Computed values

formula; system; theory; remark; result
OH-terminated α-cristobalite SiO2(101) (4.9 single silanols/nm²); etch step (*O)3Si(OH) + HBr(g) → (*O)3SiBr + H2O(g) (HBr replacing OH), in-plane supercell area: 1.63 nm2; r2SCAN+rVV10; this method missed its lab check on barriers; "E_a from the adsorbed state 1.01 eV; E_TS relative to the separated reactants 0.61 eV; activation energy of the reverse reaction, measured from the adsorbed products 0.85 eV"
ZrO2(-111) (monoclinic, fluorinated surface, 18.0 F/nm²); ligand transfer F* + Hhfac → hfac* + HF, which hands hfac to a top Zr atom (originally bonded to 5 F and 3 O), in-plane supercell area: 1.33 nm2; HSE06-D3(BJ)//r2SCAN+rVV10; "r2SCAN+rVV10 missed its lab check on barriers; a lower path may exist; the starting site has a lower form; the surface is metastable, as it has a lower form"; "E_a from the adsorbed state 1.17 eV; E_TS relative to the separated reactants 0.50 eV; activation energy of the reverse reaction, measured from the adsorbed products 0.08 eV"
otherwise H-covered Si(001)-2×1; "reaction SiH2(g) → SiH2* (addition to dangling bonds; the Si atom bridges the two sites) at the two atoms of one dimer (bare Ge and bare Ge), 2.36 nm² cell"; r2SCAN+rVV10; "this method missed its lab check on barriers; no saddle was found"; activation energy relative to the initial point of the path 0.00 eV
clean TiN(100) surface; "reaction IiPr → C9H15N2* + H* (by C-H scission, with the H going to the surface's N; IiPr = 1,3-diisopropylimidazol-2-ylidene), 1.16 nm² periodic slab model"; RPBE//r2SCAN+rVV10; "r2SCAN+rVV10 missed its lab check on barriers; crowded by its periodic images"; "activation barrier relative to the adsorbed state 1.37 eV; apparent activation energy relative to the separated reactants 1.48 eV"